Computed values

We ran BEEF-vdW on rescaled rev-vdW-DF2 geometries on a layer of atomic F on the Ru(0001) surface (5.2 F/nm²) (remark: the same calculation in rev-vdW-DF2 missed its lab check on pure metals) and found that its mean adsorption energy per F atom, F taken from gaseous HF minus ½ H₂, negative if exothermic is -0.39 eV.
When the gas-phase ligand-exchange reaction Ni(C₂H₅)Cl + Zn(C₂H₅)₂ → Ni(C₂H₅)₂ + Zn(C₂H₅)Cl is calculated with CCSD(T)//ωB97X-D3(BJ) (remark: not checked against measurements; a large T1 diagnostic), the enthalpy of reaction at 298 K is -40.1 kJ mol⁻¹.
When cubic SrTiO₃ (Pm-3m) with Nb at 6.25% of the Ti positions and a dopant density of 1.0 × 10²¹ /cm³ (periodically repeated neutral dopants, lattice constants fixed at the undoped r2SCAN values, no SOC) is calculated with HSE06 on r²SCAN geometries (remark: not checked against measurements; forms that distort the whole host were lower), the Fermi level position with respect to the conduction band edge (EF − Ec) is 0.186 eV.
We ran DFT-r2SCAN on InAlP2 (P-4m2) with Ge on 6.25% of the P sites (1.4×10²¹ cm⁻³) (ordered alloy, periodic array of neutral dopants, at the undoped r2SCAN lattice, no spin-orbit coupling) (remark: not checked against measurements) and found that its M_rms·V_cell for dopant scattering of holes (q = 0.78 Å⁻¹, states 0.21 eV from Ev) is 200 eV Å³.
We ran DD-r²SCAN on the N_O–Ba_Hf complex in monoclinic HfO₂ (#14) (minimum-energy configuration at every charge state) (remark: the supercell may bias an open shell's anisotropy; not checked against measurements) and found that its algebraically smallest eigenvalue of Pij, the elastic dipole tensor, in the +2 charge state with EF at the valence-band edge (positive if the crystal expands) is 11.8 eV, its elastic dipole P_mid (intermediate eigenvalue, positive for outward expansion of the crystal), charge +2, EF = VBM is 23.4 eV and its P1 in the +2 charge state for EF = Ev (elastic dipole principal values ordered P1 ≥ P2 ≥ P3, positive for dilatation of the crystal) is 31.7 eV.
When InAlP2 (P-4m2) with S on 1.56% of the P sites (3.4×10²⁰ cm⁻³) (ordered alloy, periodic array of neutral dopants, at the undoped r2SCAN lattice, no spin-orbit coupling) is calculated with TASK on r²SCAN geometries (remark: the same calculation in HSE06 missed its lab check), the m*_opt (undoped host, rigid bands, same electron concentration) is 0.504 m₀ and the unscreened free-carrier plasma energy from rigid filling of the undoped host's conduction bands to the same electron concentration is 0.965 eV.
When Hf on In's site next to a vacancy of Ga in InGaZnO4 (P2/m) (with its cations ordered, on the In site with 6 O neighbours at a mean 2.19 Å, net spin 2 μB at charge 0 and 1 μB at charge -1) is calculated with DFT-r2SCAN (remark: one charge is never the lowest (negative U); this method missed its lab check), the transition level ε(0/−1) measured from the VBM is 0.35 eV and the transition level ε(0/−1) measured down from the CBM is 1.45 eV.
We ran HSE06 on r²SCAN+rVV10 geometries on polar orthorhombic (Pca21) Hf0.5Zr0.5O2 with Ti on 12.5% of the cation sites ((111) film at 0% biaxial strain, one quasi-random Hf14Zr14Ti4O64 cell, lowest unconstrained path found for polarization reversal in 32 formula units) and found that its calculated electronic band gap (at the transition state) is 4.96 eV.
When an O atom (bonded to 2 Ga and 1 Zn; 3.50 Å from the defect) at an O vacancy (charge 0; the missing O was bonded to 1 In, 1 Ga and 1 Zn; nearest metals Ga at 1.7 Å, Zn at 1.7 Å, In at 2.9 Å, Ga at 3.1 Å and Ga at 3.2 Å) in amorphous In-Ga-Zn oxide (In:Ga:Zn = 1:2:1) is calculated with HSE06 on r²SCAN geometries (remark: such values missed their lab check; a learned potential made the glass; includes a lasting rearrangement of the glass), the ¹⁷O quadrupole coupling constant (C_Q) is 4.75 MHz.
When the Fe_Ti defect in rutile (TiO₂) (charge -1, spin 5/2, about D2h symmetry, nucleus: Ti with 6 O at 1.90 to 2.05 Å, 3.51 Å from the atom with the most spin, mean of 4 alike) is calculated with PBEsol on HSE06 geometries, the net spin within the atom's Voronoi cell is 0.024 electrons.
We ran HSE06-D3(BJ)//r²SCAN+rVV10 with a ωB97M-V cluster correction on the etch step (*Ge)GeH2F + H(g) → *Ge• + GeH3F(g) (H• breaking the last Ge-Ge back bond) on Ge(111), with one H on each top Ge atom (1.25 nm² cell) (remark: not checked against measurements) and found that its E_ads of the reactant prior to reaction (more negative = stronger binding) is 0.04 eV, its reaction energy ΔE = E(separated products) − E(separated reactants) is -0.96 eV, its reaction energy from the separated reactants to the adsorbed products, before desorption is -1.23 eV and its reaction energy of the product desorption step is 0.27 eV.
We ran optB88-vdW//rev-vdW-DF2 on SiH₃CH₃* on Si-terminated C54-TiSi₂(111) precovered by I* at 5.9 nm⁻² (simulation cell of 1.36 nm² in the surface plane) (remark: the same calculation in rev-vdW-DF2 missed its lab check on clean surfaces; the layer has a lower arrangement that the search missed; it binds differently on the clean surface) and found that its change in adsorption energy relative to the clean surface (positive = weaker binding) is -0.02 eV.
When the Hᵢ–F_O complex in wurtzite ZnO (overall spin moment 1 μB when the defect charge is +1, 0 μB when it is 0) is calculated with DFT-HSE06 (remark: one charge is never the lowest (negative U); the pair isn't bound at some charges; one vibration describes it poorly; such values missed their lab check), the S (q = +1, from the q = 0 geometry) is 39, the accepting-mode phonon energy ħΩ for charge state +1, along the +1/0 configuration coordinate is 24 meV, the S (q = 0, from the q = +1 geometry) is 45 and the accepting-mode phonon energy ħΩ for charge state 0, along the +1/0 configuration coordinate is 24 meV.
We ran ωB97M-V/SMD//B3LYP-D4 on the Si-O bond cleavage of cluster Si(C₆H₅)(OH)₂-OSiH₃ (modelling a low-k film or a silane monolayer) by aqueous F⁻ (3 additional explicit H₂O, etchant at 1 mol L⁻¹, associative reaction path) (remark: this method missed its lab check) and found that its Gibbs energy of activation at 25 °C taken as the largest increase from the reactants or any preceding minimum is 57.7 kJ mol⁻¹, its common logarithm of the transition-state theory (TST) rate per bond per second in 1 molar etchant at 25 °C is 2.7 and its Eyring log(k2/M⁻¹ s⁻¹) per bond at 25 °C and infinite dilution is 2.7.
We ran HSE06 ΔSCF on r²SCAN geometries on the Fe_C defect in diamond (C) (charge 0, atom: C with 3 C at 1.51 Å and 1 Fe at 1.74 Å, 1.7 Å from the defect) (remark: such values missed their lab check; one k-point can split like atoms by about 0.3 eV) and found that its binding-energy shift of the C 1s photoemission peak from its position in the defect-free material is -1.42 eV.
We ran r²SCAN+rVV10//rev-vdW-DF2 on cleavage of hydrogen from surface-bound CHOH, with HCO and H both staying adsorbed, on Ni₂Al₃(101̄1) terminated by aluminum (remark: not checked against measurements) and found that its reaction energy with each species adsorbed separately is -1.72 eV.
When the reaction AlH3(N(CH3)3)* → AlH2(N(CH3)3)* + H* on Mo(110) precovered with 2.3 (Cp) per nm² (simulation cell of 1.75 nm² in the surface plane) is calculated with harmonic transition-state theory on rev-vdW-DF2 (remark: this method missed its lab check on clean surfaces' barriers; it may split as it lands; may be too fast, as any rise to the separated fragments isn't counted), the lg(k_fwd/s⁻¹) at 200 °C is 12.4, the lg(k_fwd/s⁻¹) at 300 °C is 12.6 and the lg(k_fwd/s⁻¹) at 400 °C is 12.7.
We ran LAK on r²SCAN geometries on heavily doped InP (F-43m) with 1.56% substitution of In by Sc ([Sc] = 3.1×10²⁰ cm⁻³) (ordered neutral dopants, r2SCAN+rVV10 lattice parameters of the pristine host, spin-orbit coupling neglected) (remark: the same calculation in HSE06 missed its lab check) and found that its calculated energy gap change due to doping, between the band edges of host character is 0.058 eV.
We ran RPBE ΔSCF on r²SCAN+rVV10 geometries on a C atom (bonded to H, 2 C and Ir; one of 5 alike) of intact adsorbed (1,5-cyclooctadiene)(ethylcyclopentadienyl)iridium on adsorbate-free Ir(111) (adsorbate coverage of 0.63 per nm²) (remark: not checked against measurements; partly dissociated, with a bond stretched by over 18%) and found that its core-level C 1s binding-energy shift (relative to C bonded to H, 2 C and Ir in gaseous Ir(EtCp)(cod), a mean over 5 such atoms, after adding the adsorbate-free surface's work function) is -0.63 eV.
When the Mg_Sc defect in cubic Sc₂O₃ (#206) (Sc site with 6 O ligands, mean bond length 2.12 Å, net spin moment 1 μB when the charge is 0 and 0 μB when it is -1, metastable geometry at charge 0) is calculated with DFT-HSE06 (remark: the same atoms are lower as another defect; such barriers missed their lab check, and real ones can be far lower), the height of the crossing point above the initial-state minimum in the configuration coordinate diagram, electron capture at q = 0 is 2.32 eV.
We ran DFT-r2SCAN on an H atom (of a hydroxyl; nearest O at 0.993 and 1.69 Å; its O has Zn at 2.01 Å (which has 3 O), In at 2.12 Å (5 O), In at 2.62 Å (7 O)) at an O vacancy holding two H (charge +2; as one H on metal and a hydroxyl; the missing O was bonded to 1 In and 3 Zn; nearest metals Zn at 1.9 Å, Zn at 2.0 Å, In at 2.2 Å, Zn at 2.2 Å and Zn at 2.8 Å) in amorphous ternary oxide containing indium and zinc in a mole ratio of 1 to 2 (remark: such values missed their lab check, which had only other elements; a learned potential made the glass) and found that its ²H QCC (C_Q) is 0.208 MHz and its EFG asymmetry parameter η is 0.08.
We ran DFT-HSE06 on N on Si's site next to interstitial C in diamond cubic Si (Fd-3m) (net spin 1 μB at charge 0 and 0 μB at charge -1) and found that its generalized coordinate change ΔQ, charge states 0/-1 is 1.27 amu^½ Å and its maximum ionic displacement between the 0 and -1 charge states is 0.18 angstrom.
When a regular Si-Si bond with added OH near the interface of SiO2 on Si(001) (model 2) (depth in Si = 1.9 Å, relative to interface 1) is calculated with DFT-HSE06 (remark: one site in one model; a lower structure may be missing; not checked against measurements), the passivation energy relative to molecular O₂ and H₂, EF at Si mid-gap, negative when exothermic is -3.38 eV and the passivation reaction energy ΔEr (products minus reactants, H₂O source, 1/2 H₂ by-product, EF at mid-gap of Si) is -0.77 eV.
When a shorted capacitor of tetragonal (P42/nmc) ZrO2 (100) between O-ended IrO2(100) electrodes (8 cation planes thick, clamped to the polar phase's lattice, pseudocubic indices, fourfold axis in the plane along the polar phase's long axis, rutile IrO2 strained to fit the film, single domain) is calculated with PBEsol on r²SCAN+rVV10 geometries (remark: the same calculation in HSE06 missed its lab check), the conduction band offset from the electrode Fermi level, mean of both interfaces is 2.01 eV and the valence band offset to the electrode Fermi level, averaged over both interfaces is 1.94 eV.
We ran DFT (LDA) on perovskite CaTiO3 with 1 K for Ca and 1 Nb for Ti in 8 formula units (one quasi-random cell, stress-free, space group P1, pseudocubic axes a ≤ b ≤ c) (remark: the same calculation in PBEsol on the r2SCAN+rVV10 structure missed its lab check) and found that its electronic dielectric constant along a is 6.26, its ε∞ (E ∥ b) is 6.19 and its high-frequency dielectric constant along c is 6.24.
We ran PBEsol on rescaled r²SCAN geometries on an isolated 1.25 nm thick (110) slab of OsSi (#221) (number of atomic layers N = 6) (remark: not checked against measurements) and found that its per-atom excess energy E_exc vs. bulk (0 K) is 0.262 eV per atom and its surface excess energy based on nominal area at 0 K is 2.06 J/m^2.
We ran HSE06 on r²SCAN+rVV10 geometries on monoclinic Sr:HfO₂ (space group P21/c) with 6.25% Sr on the cation sublattice, 3.12% compensating vacancies on the O sublattice and sequential dopant filling of adjacent cation layers perpendicular to the polar phase's c axis (Hf₃₀Sr₂O₆₂ supercell, cell shape and volume relaxed to zero stress) (remark: not checked against measurements) and found that its ΔE_HOMO relative to the polar Pca2_1 phase, aligned at the anions is 0.06 eV and its conduction-band offset relative to the polar Pca21 phase (anion-aligned) is 0.13 eV.
We ran PBEsol (partly with r²SCAN force constants) + T-matrix and Boltzmann transport on the Cr_Al defect in corundum (Al₂O₃) (1 × 10^20 defects per cm^3, each with charge -1 and 4 unpaired electrons, no scattering by free carriers, mean over crystal directions) (remark: the same calculation in r2SCAN missed its lab check on dopants that give free carriers; leaves out scattering by the defect's spin or reorientation; sensitive to a small gap between the defect's levels) and found that its κ_lat at 300 K with the defects modeled as pure mass disorder is 34.2 W/mK.
When sulfur on the antimony sublattice at the Sb-core 30° Shockley partial dislocation in AlSb (#216) (Burgers vector 1/6⟨112⟩, line along ⟨110⟩, glide plane (111), core structure: glide set, with its core atoms paired along the line, one defect per 17.5 Å of line) is calculated with DFT-r2SCAN, the shortest bond length of S at the dislocation core in the -1 charge state is 2.34 angstrom, the Löwdin charge on S at the dislocation core in charge state -1 is -0.34 e, the lowest-energy site to core center distance (q = -1) is 1.1 angstrom and the percentage excess in Voronoi volume, in the pristine core, at its preferred site in charge state -1 is 8.3 %.
When the nearest metal to an H on metal at an O vacancy holding one H (charge +1) in amorphous 3:1:1 indium-gallium-zinc oxide is calculated with LAK ΔSCF on r²SCAN geometries (remark: not checked against measurements; a learned potential made the glass; without the cell's charged background, about 0.2 eV higher per unit of positive charge; some sites include a lasting rearrangement of the glass), the lowest In 3d chemical shift from the mean indium binding energy in the defect-free film (10 sites where the atom is indium) is -0.21 eV, the In 3d core-level shift (CLS) from the mean In 3d BE of the defect-free film, maximum across the 10 sites that are In is 0.54 eV, the average In 3d binding energy of the 6 sites bonded to 4 O and 1 H minus the average for In in the defect-free film is 0.18 eV and the average In 3d binding energy of the 4 sites bonded to 5 O and 1 H minus the average for In in the defect-free film is 0.07 eV.
We ran r²SCAN+rVV10 on ZrCp(NMe2)3 adsorbed on fluorinated β-Ga2O3(010), with 2.9 terminal F and 8.7 bridging F per nm² (molecularly adsorbed at 0.73 per nm²) (remark: the surface is metastable, as it has a lower form; a bond of the surface opens) and found that its shortest Zr_ads–F_surf bond distance is 2.17 angstrom, its shortest N_ads–Ga_surf bond distance is 2.01 angstrom, its largest change in zirconium-nitrogen bond length on adsorption is 0.276 angstrom, its largest change in zirconium-carbon bond length on adsorption is -0.081 angstrom and its largest change in carbon-nitrogen bond length on adsorption is 0.054 angstrom.
We ran RPBE//rev-vdW-DF2 on the reaction H2* → 2 H* on Al-terminated D023-ZrAl3(110) (remark: DFT didn't follow the whole path) and found that its energy barrier for the surface reaction from the adsorbed initial state is 0.65 eV and its Ea,app (from the gas-phase reactant) is 0.66 eV.